Simulation summary

the reaction MoOF* → MoF* + O* on Mo(110) precovered with 7.1 N per nm², 1.12 nm² cell / optB88-vdW//rev-vdW-DF2 (remark: the same calculation in rev-vdW-DF2 missed its lab check on clean surfaces' barriers; the layer rearranges into a higher form than its reference, and a lower one may exist; the barrier may be too high, as the path starts above the reactants' lowest state; the saddle has no imaginary mode on a rigid slab) / intrinsic activation energy of the surface step, from the adsorbed reactant 0.36 eV / reverse activation barrier from the separately adsorbed products 0.99 eV
scission of a ring bond in cyclo[C(CHC)CHCHCHCH]*, yielding CHCHCHCHCCHC*, on Rh(111) / optB88-vdW//rev-vdW-DF2 (remark: the same calculation in rev-vdW-DF2 missed its lab check) / intrinsic activation energy of the surface step, from the adsorbed reactant 1.20 eV
Ir(CH2CHCH2)(CO)3(ads) → Ir(CH2CCH2)(CO)3(ads) + H(ads) on the Ir(111) surface / rev-vdW-DF2 (remark: this method missed its lab check; a bond is so stretched that an adsorbate may be little more than its pieces; a ligand is bound by another atom than usual; the barrier may be far too high, as the path may not begin at the reactant's lowest pose; it probably has a faster way to split) / intrinsic activation energy of the surface step, from the adsorbed reactant 0.44 eV
reaction Ru(CH2CHCHCH2)(PhEt)* → Ru(cyclo[C(CHCH3)CHCHCHCHCH])(CH2CHCHCH2)* + H* on Ru(0001), PhEt: ethylbenzene / rev-vdW-DF2 (remark: this method missed its lab check) / intrinsic activation energy of the surface step, from the adsorbed reactant 0.46 eV / transition-state energy relative to the gas-phase reactant -2.93 eV
reaction Al(acac)(CH3)* → Al(CH3)* + acac* on Cu(111), acac: acetylacetonate / RPBE//rev-vdW-DF2 / intrinsic activation energy of the surface step, from the adsorbed reactant 2.13 eV
SiBr2Cl2* → SiBrCl2* + Br* on the Si-terminated (10-11) surface of hexagonal MoSi2 / optB88-vdW//rev-vdW-DF2 (remark: the same calculation in rev-vdW-DF2 missed its lab check; the surface itself rearranges) / intrinsic activation energy of the surface step, from the adsorbed reactant 0.62 eV / transition-state energy relative to the gas-phase reactant 0.00 eV
the reaction N(CH3)3* → CH3N(CH2)CH3* + H* on W(110) / rev-vdW-DF2 (remark: this method missed its lab check) / intrinsic activation energy of the surface step, from the adsorbed reactant 0.56 eV / transition-state energy relative to the gas-phase reactant -0.67 eV
reaction N2H4* → 2 NH2* on Mo/N-terminated β-Mo2N(001) / rev-vdW-DF2 (remark: this method missed its lab check) / intrinsic activation energy of the surface step, from the adsorbed reactant 0.25 eV / transition-state energy relative to the gas-phase reactant -1.56 eV